DFT results

- GaF2 + I⁻ channel of DEA to gaseous GaF2I: r²SCAN-D4//ωB97X-D3(BJ) (remark: not checked against measurements) thermochemical reaction threshold ΔE(0 K) -0.10 eV
- the gas-phase dissociation AlH3(PH3)⁻ (in loosely held pieces) → AlH2(PH3) + H⁻: ωB97M-V//ωB97X-D3(BJ) (remark: not checked against measurements) E_diss at 0 K 3.03 eV
- IrAl (CsCl prototype), Σ3 (111)[1-10] symmetric tilt grain boundary, W on Ir site, 0.62 nm² per solute atom: RPBE (remark: not checked against measurements; the fracture surfaces are metastable) change in Griffith work of interfacial separation per solute atom (Rice-Wang, negative if embrittling), solute at the energetically preferred site on either fracture surface -1.12 eV
- gas-phase addition pathway from WOF4 + SiH4 to W(SiH3)(OH)F4: ωB97M-V//ωB97X-D3(BJ) (remark: not checked against measurements) ΔH‡(298 K) relative to separated reactants on the singlet surface 209.7 kJ mol⁻¹